First-principles data

Crystal, Space group, Case, Method, eQV_zz/h at the ⁷⁵As nucleus [MHz], Voronoi atomic spin population ρ [electrons]
zinc-blende GaAs, F-43m, "As on Ga's site next to Sn on Ga's site, charge 0, spin 1/2, about Cs symmetry, nucleus: As with 3 As at 2.51 Å, part of the defect and with the most spin", PBEsol on HSE06 geometries, -160, 0.300